DFT results

compound & symmetry & theory & mean electron effective mass [m_e] \\
\hline
BaGaB4O8(OH)·H2O & P-1, no. 2 & DFT-r2SCAN & 0.56 \\
Cs3In5Ga4 & I-4m2 & DFT-r2SCAN & 0.13 \\
Ba2TmCu3O6 & P4/mmm & DFT-r2SCAN & 1.00 \\
NpZr3N6 & R-3 & DFT-r2SCAN & 0.97 \\
Li2YNpS4 & P2/m, no. 10 & DFT-r2SCAN & 0.57 \\
CsAgF3 & I4/mcm, no. 140 & DFT-r2SCAN & 0.70 \\
Rb2PdTe3O12 & R-3m, no. 166 & DFT-r2SCAN & 1.40 \\
KCd4SbP2 & R-3m & r2SCAN+rVV10 & 0.12 \\
Cu2FeBr4 & I-42m & r2SCAN+U+rVV10 & 29.00 \\
Li5Pt2H9 & I4/mcm, no. 140 & DFT-r2SCAN & 0.41 \\
FrAmCl3 & I4/mcm & r2SCAN+rVV10 & 0.34 \\
neptunium triiodide (NpI3) & Cmcm, no. 63 & r2SCAN+rVV10 & 18.00 \\
CuCdBr4 & P21/c & r2SCAN+rVV10 & 12.00 \\
RbBa2(N3)5 & P2/c & DFT-r2SCAN & 1.80 \\
potassium erbium double sulfate (KEr(SO4)2) & P21/c, no. 14 & DFT-r2SCAN & 3.40 \\
AgCd2AlTe4 & I-42m, no. 121 & r2SCAN+rVV10 & 0.13 \\
Li5Ni7O12 & C2 & r2SCAN+U & 2.70 \\
AgCoCl4 & P2/c & r2SCAN+U+rVV10 & 2.80 \\
Rb4AgF5 & I4, no. 79 & DFT-r2SCAN & 0.59 \\
magnesium chromite (MgCr2O4) & Cmcm, no. 63 & r2SCAN+U & 2.90 \\
K2ZrAs2S6 & P-3, no. 147 & r2SCAN+rVV10 & 1.60 \\
C9H10N4O2S & P-1, no. 2 & r2SCAN+rVV10 & 8.60 \\
HfI2Cl2 & P2/c & r2SCAN+rVV10 & 3.10 \\
Mn4B2S6O25 & P-3 & r2SCAN+U & 39.00 \\
Tl3NdY2Se6 & C2/m & r2SCAN+rVV10 & 0.79 \\
Ba2SnTe2Se2 & P21/m, no. 11 & r2SCAN+rVV10 & 0.45 \\
Re2PCl13 & P21/m, no. 11 & r2SCAN+rVV10 & 17.00 \\
cesium hexafluorosilicate (Cs2SiF6) & Fm-3m, no. 225 & DFT-r2SCAN & 0.53 \\
Cs2PaI4Br2 & C2/m, no. 12 & r2SCAN+rVV10 & 27.00 \\
Sr2CaOsO6 & P21/c, no. 14 & DFT-r2SCAN & 5.60 \\
Ba2SeS6 & P-1, no. 2 & r2SCAN+rVV10 & 1.20 \\
VN2F4 & P2/m, no. 10 & r2SCAN+U+rVV10 & 40.00 \\